Computed values

Q: What does r2SCAN give for the (0001) surface of hexagonal Na3Sb in P63/mmc (9.5 Å film)?
A: The E_surf is 0.30 J m⁻².

Task: estimate the PET-MAD-S 1.6 (machine-learned potential) result for AlGaMgO4(11-20) surface in R3m (7.9 Å film).
Answer: E_surf 1.13 J m⁻²

Q: What does r2SCAN give for tungsten digermanide(001) surface in I4/mmm (4.1 Å film) (remark: doubtful: it includes the strain energy of another functional's geometry)?
A: The E_surf is 1.58 J m⁻².

Q: What does r2SCAN give for tantalum dioxide(110) surface in I4_1/amd (4.3 Å film)?
A: The E_surf is 2.33 J m⁻².

Q: What does PBEsol give for the (110) surface of ZrTaC2 in P4/mmm (9.2 Å film) (remark: doubtful: it includes the strain energy of another functional's geometry)?
A: The E_surf is 1.69 J m⁻².

Q: What does MACE-MPA-0 (machine-learned potential) give for the (100) surface of rammelsbergite (NiAs2) in Pnnm (9.5 Å film)?
A: The E_surf is 1.18 J m⁻².

Q: What does PBE give for the (11-20) surface of MgCdTe2 in P3m1 (9.3 Å film)?
A: The E_surf is 0.22 J m⁻².

Q: What does PBE give for TiZrC2(110) surface in P4/mmm (11.4 Å film)?
A: The E_surf is 1.46 J m⁻².

Task: estimate the PBE result for Ni2GeSi(010) surface in Pmn2_1 (5.3 Å film).
Answer: E_surf 1.58 J m⁻²

Task: estimate the LDA (VWN) result for rock-salt titanium nitride(001) surface in Fm-3m (6.4 Å film) (remark: doubtful: it includes the strain energy of another functional's geometry).
Answer: E_surf 1.78 J m⁻²

Q: What does PET-OMat-S+D3(BJ) (machine-learned potential) give for the (110) surface of zinc-blende GaAs in F-43m (10.2 Å film)?
A: The E_surf is 0.80 J m⁻².
In experiments on the (110) surface of GaAs (F-43m), the surface energy is 0.76 J/m² ((110) face, fracture surface energy).

Q: What does PBEsol give for alpha-tantalum hemicarbide(11-20) surface (6.2 Å film)?
A: The E_surf is 3.90 J m⁻².

Task: estimate the PBEsol result for the (100) surface of AlSb in Cmcm (8.2 Å film).
Answer: E_surf 0.63 J m⁻²

Task: estimate the r2SCAN result for zinc-blende gallium phosphide(110) surface in F-43m (5.8 Å film) (remark: doubtful: it includes the strain energy of another functional's geometry).
Answer: E_surf 0.97 J m⁻²
Experiment gives the (110) surface of GaP (F-43m) a surface energy of 1.5 J/m² (single crystal, (110) face, indentation bend fracture).

Task: estimate the PBE result for the (010) surface of WMo in Cmmm (8.9 Å film) (remark: doubtful: it includes the strain energy of another functional's geometry).
Answer: E_surf 3.02 J m⁻²

Q: What does PW91 give for 4H-copper(0001) surface in P6_3/mmc (10.3 Å film) (remark: doubtful: it includes the strain energy of another functional's geometry)?
A: The E_surf is 1.23 J m⁻².
In experiments on Cu (Fm-3m), the mean surface energy is 1.65 J/m².